DFT results

Q: What does r2SCAN+rVV10 give for the added Cu atom (originally bonded to 3 Cu) carrying 1 HCOO on Cu(111) with an adatom (periodic surface cell, 1.37 nm² in area)?
A: The q_Bader(Cu) is 0.34 e, the total ligand charge from Bader analysis is -0.68 e, the outward displacement of the Cu atom is -0.01 angstrom, the minimum Cu-surface bond length is 2.36 angstrom and the remaining back-bond count of the Cu atom to the surface is 3.

Q: What does r2SCAN+rVV10 give for copper at an interstitial site in GaSb (gallium(III) antimonide) (remark: the guest may have taken a host atom's site)?
A: The Bader charge on Cu for defect charge state q = -1 is -0.07 e.

Task: estimate the DFT-r2SCAN result for copper at an interstitial site in tetragonal barium titanium oxide [P4mm, tetragonal] (remark: the perfect host is probably unstable at 0 K).
Answer: Bader charge on Cu for defect charge state q = +3 1.19 e, Bader charge on Cu for defect charge state q = +2 1.04 e and Bader charge on Cu for defect charge state q = +1 0.70 e

Task: estimate the DFT-r2SCAN result for a copper dopant on a hafnium site in ordered Hf0.5Zr0.5O2 [P-1, triclinic] (ordered alloy).
Answer: Bader charge on Cu for defect charge state q = +3 1.36 e, Bader charge on Cu for defect charge state q = +1 1.34 e, Bader charge on Cu for defect charge state q = -2 1.21 e and Bader charge on Cu for defect charge state q = -3 0.79 e

Q: What does r2SCAN+rVV10 give for copper at an interstitial site in α-antimony tritelluride?
A: The Bader charge on Cu for defect charge state q = +1 is 0.21 e.

Task: estimate the DFT-r2SCAN result for Cu on Cd's site in zinc-blende CdS [F-43m].
Answer: Bader charge on Cu for defect charge state q = -1 0.55 e

Q: What does r2SCAN+rVV10 give for copper at an interstitial site in monoclinic arsenic(III) selenide [P21/c, monoclinic]?
A: The Bader charge on Cu for defect charge state q = +1 is 0.41 e and the Bader charge on Cu for defect charge state q = -1 is 0.33 e.

Task: estimate the r2SCAN+rVV10 result for copper at an interstitial site in 2H-molybdenum(IV) sulfide [P63/mmc, hexagonal].
Answer: Bader charge on Cu for defect charge state q = +1 0.59 e

Q: What does DFT-r2SCAN give for copper at an interstitial site in alpha-quartz germanium oxide?
A: The Bader charge on Cu for defect charge state q = +2 is 1.24 e and the Bader charge on Cu for defect charge state q = +1 is 0.72 e.

Q: What does DFT-r2SCAN give for a copper dopant on an yttrium site in cubic yttrium(III) oxide [Ia-3, cubic] (lattice site of multiplicity 8 and Wyckoff letter a, bonded to 6 O, bond lengths averaging 2.28 Å)?
A: The Bader charge on Cu for defect charge state q = +2 is 1.50 e, the Bader charge on Cu for defect charge state q = +1 is 1.43 e, the Bader charge on Cu for defect charge state q = 0 is 1.39 e, the Bader charge on Cu for defect charge state q = -1 is 1.19 e and the Bader charge on Cu for defect charge state q = -2 is 0.59 e.

Q: What does DFT-r2SCAN give for a copper dopant on an aluminum site in normal spinel magnesium aluminum oxide?
A: The Bader charge on Cu for defect charge state q = +2 is 1.54 e, the Bader charge on Cu for defect charge state q = +1 is 1.50 e, the Bader charge on Cu for defect charge state q = 0 is 1.45 e, the Bader charge on Cu for defect charge state q = -1 is 1.19 e and the Bader charge on Cu for defect charge state q = -2 is 0.67 e.

Q: What does r2SCAN+rVV10 give for interstitial Cu in AlSb [F-43m] (remark: the guest may have taken a host atom's site; this charge state isn't settled)?
A: The Bader charge on Cu for defect charge state q = -1 is -0.27 e.